Formula; Symmetry; Case; Method; Remark; Refractive index n; Birefringence; experiment
oldhamite (CaS); -; -; B3LYP; of the electrons alone, at long wavelengths; 2.09; 0.000; -
Dy3Ga5O12; Ia-3d; -; GGA-PBE; of the electrons alone, at long wavelengths; 2.05; 0.000; -
cristobalite-like BPO₄; -; with r2SCAN cell and atomic positions; r2SCAN with independent particles and G0W0's gap, at 589 nm; -; 1.54; 0.0115; refractive index = 1.597 (high-cristobalite type, at 589 nm, mean index), size of the birefringence = 0.0056 (at 589 nm)
rock-salt EuS; -; -; HSE06+D3; of the electrons alone, at long wavelengths; 2.67; 0.000; refractive index = 2.3 (rocksalt, approximate value)
LiMgVO4; Cmcm; -; r2SCAN0; of the electrons alone, at long wavelengths; 1.78; 0.0279; -
α-TeO₂; -; -; HSEsol; of the electrons alone, at long wavelengths; 2.20; 0.130; refractive index = 2.35, size of the birefringence = 0.16 (paratellurite, single crystal, at 589 nm)
eulytine (Bi₄Si₃O₁₂); -; -; r2SCAN0; of the electrons alone, at long wavelengths; 1.89; 0.000; refractive index = 2.05 (eulytine, at 589 nm)
X2-Y₂SiO₅; #15; using r2SCAN+D4 cell and atomic positions; r²SCAN; of the electrons alone, at long wavelengths; 1.82; 0.0281; refractive index = 1.8 (at 420 nm, at emission peak wavelength)